DFT results

compound, symmetry, functional, result
C18H16N2O, "P-1, no. 2", r²SCAN+rVV10, number of electrons in occupied 2p states per N atom 3.6; band center ε_2p − E_VBM of occupied N states -3.34 eV
KPdAlF6, P312, DFT (r2SCAN), mean Pd spin moment together with the spin it induces in its surroundings 2 μ_B